MACE-MPA-0 (machine-learned potential) run on chalcopyrite zinc tin nitride finished: volume = 14.0 A^3/atom
PBEsol run on FeCo2B (space group Pnma), +1% biaxial strain in the (100) plane, other dimensions held finished: density of electronic states g(E) within roughly 0.4 eV on either side of the Fermi level = 0.946 states/eV per atom, spin polarisation near the Fermi level = -52.66 %, largest local spin magnetic moment μ_spin = 2.317 Bohr magnetons, elastic strain energy = 3.035 meV per atom, mean biaxial stress (tension positive) = 5.114 GPa